Simulation summary

1. HfSiO4 (I41/amd, No. 141), vacancy–F defect pair (VO–FO), charge -2, spin 1/2, about Cs symmetry, nucleus: Si with 2 O at 1.75 Å and 1 Hf at 2.51 Å, 2.51 Å from the atom with the most spin: r2SCAN on HSE06 geometries (remark: the isotropic part lacks core polarization) Si-29 contact hyperfine constant 75.6 MHz, b(²⁹Si) (A∥ = a + 2b) -19.0 MHz
2. 4H-SiC, vanadium-for-Si substitution complexed with a F-for-C substitution, 4H polytype, charge +3, spin 1/2, on the quasi-cubic site of C and the quasi-cubic site of Si, about C1 symmetry, nucleus: Si with 4 C at 1.86 to 1.90 Å, 3.23 Å from the atom with the most spin: r2SCAN on HSE06 geometries (remark: the isotropic part lacks core polarization) Si-29 contact hyperfine constant -12.2 MHz, b(²⁹Si) (A∥ = a + 2b) -0.80 MHz
3. alpha-quartz SiO2 (P3221), S on O's site next to interstitial Cu, charge 0, spin 1/2, about C1 symmetry, nucleus: Si with 3 O at 1.63 to 1.66 Å, 1 Cu at 2.26 Å and 1 S at 2.42 Å, 2.26 Å from the atom with the most spin: PBEsol on HSE06 geometries (remark: this charge is never the stable one; the isotropic part lacks core polarization) Si-29 contact hyperfine constant -318 MHz, b(²⁹Si) (A∥ = a + 2b) -16.6 MHz
4. diamond cubic Si (Fd-3m, No. 227), Cr–In defect pair (Cr_i–In_Si), charge 0, spin 5/2, about C3v symmetry, nucleus: Si with 4 Si at 2.32 to 2.42 Å and 1 Cr at 2.50 Å, 2.5 Å from the atom with the most spin, mean of 3 alike: DD-PBE0 on HSE06 geometries (remark: the isotropic part lacks core polarization) Si-29 contact hyperfine constant 7.51 MHz, b(²⁹Si) (A∥ = a + 2b) 0.84 MHz
5. HfO2 (Pca21, No. 29), vacancy–Si defect pair (VO–SiHf), charge -1, spin 1/2, on the O site with 3 Hf at a mean 2.10 Å, about C1 symmetry, nucleus: Si with 2 O at 1.74 to 1.75 Å, part of the defect and with the most spin: DD-PBE0 on HSE06 geometries (remark: the electron may be partly the host's own; the isotropic part lacks core polarization) Si-29 contact hyperfine constant -688 MHz, b(²⁹Si) (A∥ = a + 2b) -59.5 MHz
6. zinc-blende SiGe (F-43m, No. 216), Zn-for-Si substitution (ZnSi), an ordered alloy, charge 0, spin 1, about C3v symmetry, nucleus: Si with 4 Ge at 2.37 to 2.41 Å, 2.37 Å from the atom with the most spin, mean of 3 alike: PBEsol on HSE06 geometries (remark: probably depends on the cell's size; the isotropic part lacks core polarization) Si-29 contact hyperfine constant 1.05 MHz, b(²⁹Si) (A∥ = a + 2b) -0.53 MHz
7. alpha-Al2O3, Si–Si defect pair (SiAl–SiAl), charge -1, spin 1/2, about C3 symmetry, nucleus: Si with 3 O at 1.79 Å and 1 Si at 2.15 Å, part of the defect and with the most spin: hybrid DFT (HSE06) (remark: this charge is never the stable one; the isotropic part lacks core polarization) Si-29 contact hyperfine constant -1333 MHz, b(²⁹Si) (A∥ = a + 2b) -57.6 MHz
8. β-Si3N4, Nb-for-Si substitution (NbSi), charge 0, spin 1/2, about Cs symmetry, nucleus: Si with 4 N at 1.70 to 1.73 Å, 3.2 Å from the atom with the most spin: r2SCAN on HSE06 geometries (remark: the isotropic part lacks core polarization) Si-29 contact hyperfine constant -30.8 MHz, b(²⁹Si) (A∥ = a + 2b) -2.04 MHz
9. sinoite (Si2N2O), P–B defect pair (PSi–BSi), charge +1, spin 1/2, about C1 symmetry, nucleus: Si with 1 O at 1.61 Å and 3 N at 1.70 to 1.82 Å, 1.82 Å from the atom with the most spin: hybrid DFT (HSE06) (remark: not fully relaxed; the isotropic part lacks core polarization) Si-29 contact hyperfine constant 24.5 MHz, b(²⁹Si) (A∥ = a + 2b) 0.34 MHz